Simulation summary

Crystal, Symmetry, Case, Functional, Remark, Result
the gas-phase ligand exchange TiH2F2 + SiH4 → TiH3F + SiH3F, -, -, ωB97M-V//ωB97X-D3(BJ), -, "κ_Eckart (highest TS, 100 °C) 1; κ_Eckart (highest TS, 200 °C) 1; κ_Eckart (highest TS, 300 °C) 1; κ_Eckart (highest TS, 400 °C) 1"
polar o-ZrO2 with 12.5% of the cations replaced by Ga and 3.12% of the O sites left vacant as compensation, -, "lattice-matched to the polar phase's (111) plane under 0% biaxial strain, own minimum-energy orientation, cation disorder from a single Zr28Ga4O62 SQS", r²SCAN+rVV10, the best-oriented polar phase is strongly distorted, effective number of nearest neighbors of Ga 5.1; average first-shell bond length of Ga 1.957 angstrom; effective number of nearest neighbors of Zr 6.3; average first-shell bond length of Zr 2.130 angstrom; effective number of nearest neighbors of O 3.2; average first-shell bond length of O 2.106 angstrom
gallium phosphide GaP, -, "oxygen–hydrogen defect pair (O_{P}–H_{i}), charge +2, atom: P with 4 Ga at 2.31 to 2.42 Å, 2.8 Å from the defect", HSE06 ΔSCF on r²SCAN geometries, "such values missed their lab check, which had only other elements; one k-point can split like atoms by about 0.3 eV", binding-energy shift of the P 2p photoemission peak from its position in the defect-free material 0.79 eV
clean (10-10)-oriented GaN surface, -, "Cl atom (in CH3AlCl; bonded to Al, and to Ga of the surface) of reacted AlMe2Cl (split into CH3AlCl (on Ga and N) and CH3 (on Ga)), at a coverage of 1.01/nm²", r²SCAN ΔSCF on r²SCAN+rVV10 geometries, not checked against measurements; other products may be lower, Cl 2p3/2 chemical shift referenced to Cl bonded to Al in gas-phase DMAC (dimethylaluminum chloride) -0.88 eV; initial-state part of the Cl 2p3/2 shift (relative to Cl bonded to Al in gaseous AlMe2Cl) 1.05 eV; final-state (screening) part of the Cl 2p3/2 shift (relative to Cl bonded to Al in gaseous AlMe2Cl) -1.93 eV
ordered Ga0.25Al0.75P, P-43m, "hafnium-for-aluminum substitution, ordered alloy", r²SCAN with HSE06 band edges + a polaron self-interaction correction, "spin-orbit coupling matters here, and is left out; less sure for a partly filled d or f shell; this method missed its lab check", (1+/0) donor level above the valence band 1.74 eV; (1+/0) donor level below the conduction band 0.57 eV
Nb_Pt in free-standing monolayer 1T-PtS2, -, -, r²SCAN+rVV10, not checked against measurements, formation energy when neutral (from bcc Nb and fcc Pt) -1.24 eV
PtAl2 intermetallic, Fm-3m, "unsupported 2.92-nm-thick nanosheet with (110) faces, made, thickness of 14 atomic planes", PBEsol on rescaled r²SCAN geometries, -, DOS at E_F 0.397 states/(eV atom)
gaseous MgCp2, -, -, ωB97X-D3(BJ), -, molecular dipole moment 0.00 D
4H-SiC, -, "pair made of a vanadium-for-silicon substitution and the fluorine interstitial, 4H polytype, charge +2, on the Si site with 4 C at 1.88 to 1.89 Å, atom: F with 1 C at 1.46 Å and 1 V at 1.88 Å, part of the defect", r²SCAN ΔSCF, "such values missed their lab check, which had only other elements", "F 1s core-level binding energy shift relative to substitutional F on the C site in charge state +1 -0.17 eV; F 1s BE shift due to initial-state effects, relative to the F-on-C defect at q = +1 0.03 eV; final-state relaxation contribution to the F 1s BE shift (reference: F on the C sublattice at charge +1) -0.20 eV"
gaseous Ti(NEt2)4, -, name: tetrakis(diethylamido)titanium, PBE0-D3(BJ)//ωB97X-D3(BJ), not checked against measurements, vertical IP 6.78 eV; IE_ad 6.46 eV; electron affinity E(optimized neutral) − E(optimized anion) 0.50 eV; vertical detachment energy of the anion 0.95 eV
"thermal ALD of Cu on the (111) surface of Cu from Cu(P(CH3)3)(C5H5), then CH3CH(CH3)OH", -, "doses: 10 Pa for 2 s then 100 Pa for 10 s, with 5 s purges", a mean-field microkinetic model on optB88-vdW//rev-vdW-DF2 (worse than guessing on published processes), "this model missed its lab check; the precursor already loosens a ligand as it lands; the model has no sink for the precursor's carbon, so any that stays limits growth; no growth of Cu, with solid C favoured; that may be false, as this functional puts deposition too far uphill; not yet steady", net Cu deposition per ALD cycle at 400 °C 0.038 atoms/nm²
initially adsorbate-free Ru(10-10) slab with O added at an areal density of 13.1 nm⁻², -, "recoil ejection of O from the surface, outermost surface O, 2-fold coordinated to Ru, one run after a 5.101 eV kick straight out along the normal, lateral cell area 0.92 nm², 0 K", r²SCAN molecular dynamics, -, restoring force on O at 7.35 fs 5.24 eV/Å; restoring force on O at 17.44 fs 2.55 eV/Å; restoring force on O at 32.83 fs 0.86 eV/Å; restoring force on O at 53.83 fs 0.25 eV/Å
monoclinic HfO2, P21/c, "Ca on Hf's site next to interstitial Cu, charge +2, spin 1/2, about C1 symmetry, nucleus: Cu with 4 O at 1.80 to 1.83 Å, 1 Ca at 2.56 Å and 1 Hf at 2.60 Å, part of the defect, 3.86 Å from the atom with the most spin", HSE06, transition-metal guests' couplings missed their lab check, isotropic hyperfine coupling constant a_iso for ⁶³Cu -2.26 MHz; axial hyperfine parameter b of copper-63 (A∥ = a_iso + 2b) 0.29 MHz
amorphous In-Ga oxide (In:Ga = 1:5), -, "O atom (bonded to 3 Ga; 3.35 Å from the defect) at interstitial H (charge -1; as a hydroxyl; nearest metals Ga at 2.6 Å, Ga at 2.7 Å, Ga at 2.8 Å, Ga at 2.9 Å and Ga at 3.0 Å)", r2SCAN, "such values missed their lab check; a learned potential made the glass; metals trap two of the electrons, and in HSE06 such forms are almost never as stable as charge +1; includes a lasting rearrangement of the glass", ¹⁷O C_Q 3.59 MHz; η (EFG) 0.32
intermediate of the gas-phase reaction Ru(C2H5)Cp(CO)2 + C6H5OH → Ru(OC6H5)Cp(CO)2 + C2H6, -, "singlet, in which the incoming O or N is bound to a CO's carbon; second reactant: a molecular model of a phenolic hydroxyl; surface modeled: an oxidised carbon mask, or a resist", ωB97X-D3(BJ), -, r_H–C (bond formed during the reaction) 1.13 angstrom; Mayer bond order of the new H–C bond made by the reaction 0.80
a shorted capacitor of polar (Pca21) Hf0.5Zr0.5O2 (001) between O-ended IrO2(100) electrodes, -, "8 cation planes thick, ordered alloy, rutile IrO2 strained to fit the film, abrupt single-domain model, polarization counted from cubic fluorite, with 1/2 O added and 1/2 H added for each outermost cation at its top interface, polarized away from the top interface", r²SCAN+rVV10, not checked against measurements, mid-film out-of-plane polarization as a fraction of the bulk value 58 %
amorphous oxide of In and Ga in the atomic ratio 1:2, -, "In atom (bonded to 6 O; 3.27 Å from the defect) at interstitial H (charge +1; as a hydroxyl; nearest metals Ga at 2.3 Å, Ga at 2.4 Å, In at 2.5 Å, Ga at 3.0 Å and In at 3.0 Å)", LAK on r²SCAN geometries, "such values missed their lab check, which had only other elements; a learned potential made the glass", ¹¹⁵In quadrupolar coupling constant C_Q -121 MHz
amorphous oxide of Ga and Zn in the atomic ratio 1:5, -, "H atom (neighbours Zn at 1.65 Å (which has 2 O), Zn at 1.73 Å (3 O); nearest O at 2.56 and 2.79 Å) at an O vacancy holding one H (charge 0; as H on metal; the missing O was bonded to 1 Ga and 2 Zn; nearest metals Zn at 1.6 Å, Ga at 1.9 Å, Zn at 1.9 Å, Zn at 3.1 Å and Zn at 3.5 Å)", LAK on r²SCAN geometries, not checked against measurements; a learned potential made the glass; it may ionize in a larger cell; this form is never the stable one in HSE06, ¹H Fermi contact hyperfine coupling 125 MHz; ¹H hyperfine interaction along the principal axis of weakest coupling 121 MHz; principal hyperfine parameter A_ii of ¹H (second largest in magnitude) 124 MHz; ¹H hyperfine coupling tensor principal component (largest in magnitude) 129 MHz
Ge dangling-bond defect of the Ge_2O≡Ge type near the interface of GeO2 on Ge(001), -, "0.9 Å into the Ge from interface 1, total charge 0, reaction: among the atoms of Ge-H + HCl, a step that breaks Ge-H and O-H and forms Ge-Cl and H-H", HISS, one path at one site in one model; a more direct path may be much lower; not checked against measurements, TS energy vs. isolated neutral passivated site + HCl(g) 1.96 eV
the reaction Al(CH3)2Cl* → Al(CH3)Cl* + CH3* on Al/Cu-terminated η2-CuAl(001) (axes b < c < a), -, -, harmonic transition-state theory on optB88-vdW//rev-vdW-DF2, the same calculation in rev-vdW-DF2 missed its lab check on barriers, log10 of the rate constant of the forward reaction in s⁻¹ at 200 °C 7.2; log10 of the rate constant of the forward reaction in s⁻¹ at 300 °C 8.2; log10 of the rate constant of the forward reaction in s⁻¹ at 400 °C 8.9; log10 of the backward rate constant in site⁻¹ s⁻¹ at 300 °C and unit coverages 5.6; log10 of the reactive uptake coefficient per gas-surface collision at T = 300 °C 0.0
the gas-phase protolysis MoCp2Cl2 + HI → MoCp2ClI + HCl, -, -, ωB97M-V//ωB97X-D3(BJ), this method missed its lab check on activation energies; spin-contaminated, H(TS) − H(separated reactants) at 298 K on the singlet (S = 0) surface 69.3 kJ mol⁻¹
2×1-reconstructed (100) face of silicon with one hydrogen atom chemisorbed on every dimer atom, -, "band of the symmetric C-H stretch of CH3 bonded to O (3 modes per cell) at the reacting site after the step Si-H* + Hf(OMe)4 → Si-Hf(OMe)3* + MeOH, simulation cell of 1.2 nm²", r²SCAN+rVV10, not checked against measurements; the product may have lower forms, surface-normal component of the infrared intensity per cell 49 km/mol
wurtzite-structure ZnS with 41.7% of its cation sites occupied by Cd, -, "stress-free, single Zn28Cd20S48 special quasirandom structure, collective polarization reversal through the hexagonal-BN-like intermediate", PBEsol, not checked against measurements, "polarization switching barrier 272.9 meV per formula unit; energy difference between the reversed and initial states at fixed dopant positions -0.2 meV per formula unit; spontaneous polarisation along c, taken as half the switched charge 59.7 μC cm⁻²"
"transfer of a CH3CH(CH2)CH3 ligand from adsorbed Al(CH3CH(CH2)CH3)2(Cp) to the Al-terminated NiAl(100) surface, leaving Al(CH3CH(CH2)CH3)(Cp)*", -, -, rev-vdW-DF2, "this method puts whole depositions too far uphill; a bond is so stretched that an adsorbate may be little more than its pieces; an adsorbate's ring lies on the surface, and has nearly left its metal", Δ_rE for separately adsorbed species -0.48 eV
"free-standing ZrO2 slab (parent phase: polar orthorhombic Pca21, orientation: (001), cation layers: 6)", -, "polar axis c, 1×2 cell, 2 OH⁻ on the positive face and 2 H⁺ on the negative face, doped with 1 Hf for Zr per 53 Å² cell, dopants in the middle layers", r²SCAN+rVV10, not checked against measurements, mean effective co-ordination number of hafnium 6.6; average length of the bonds formed by hafnium 2.121 angstrom; average q_Bader(Hf) 2.65 e; mean Δ(bond vector) far from dopants 0.00 angstrom
reaction Ta((CH3)3CN)(N(CH3)2)3(NH2)* → Ta((CH3)3CN)(N(CH3)2)2(NH2)* + N(CH3)2* on N-terminated ε-TaN(10-11), -, -, harmonic transition-state theory on RPBE//rev-vdW-DF2, -, log10 of the backward rate constant in site⁻¹ s⁻¹ at 300 °C and unit coverages -11.9
HCHO(a) → HCO(a) + H(a) on the Mo(110) surface with a preadsorbed bromine density of 6.2 atoms/nm², -, A = 1.12 nm², r²SCAN+rVV10//rev-vdW-DF2, not checked against measurements, Δ_rE for separately adsorbed species -0.83 eV
"(2×1) Ge(100) with F on every dimer atom, one each", -, "etch step (*Ge)2(*GeF)GeF + Br(g) → (*Ge)2GeBrF + *GeF• (Br• breaking the Ge-Ge dimer bond), cell area 1.28 nm²", r²SCAN+rVV10, without the halogen atom's spin-orbit coupling, "zero-point contribution to the reaction energy, referenced to the separated reactants and taken to the product 0.01 eV"
layered hexagonal (held flat) AlN with Ca on 8.33% of the cation sites and Zr on 8.33% of the cation sites, -, "clamped to the wurtzite phase's (0001) plane at 0% biaxial strain, one quasi-random Al40Ca4Zr4N48 cell", r²SCAN+rVV10, not checked against measurements, total energy relative to the wurtzite-structure film 362.5 meV per formula unit
ordered In0.5Al0.5P, P-4m2, barium-for-indium substitution, HSE06, -, "d_min(Ba–P), q = +1 2.90 angstrom; Ba off-site displacement, q = +1 0.91 angstrom; d_min(Ba–P), q = 0 2.88 angstrom; Ba off-site displacement, q = 0 0.67 angstrom; d_min(Ba–P), q = -1 2.90 angstrom; Ba off-site displacement, q = -1 0.33 angstrom"
V_In–2H complex near the interface of a-HfO2 on a-In2O3, -, "depth in a-In2O3 = 0.8 Å, relative to interface 1", HISS, one site in one model; includes a wider rearrangement of the stack; not checked against measurements, "total energy gain from adding 2 free H atoms, with the Fermi level at the top of the valence band of amorphous In2O3 12.03 eV; binding energy of 2 H relative to free atoms (positive = bound), with the Fermi level at midgap of amorphous In2O3 9.16 eV"
rutile GeO2, -, "copper-for-germanium substitution, charge 0, spin 3/2, about Cs symmetry, nucleus: Cu with 6 O at 1.90 to 1.98 Å, part of the defect and with the most spin", r²SCAN on HSE06 geometries, not checked against measurements, nuclear quadrupole coupling constant e²qQ/h of ⁶³Cu 2.85 MHz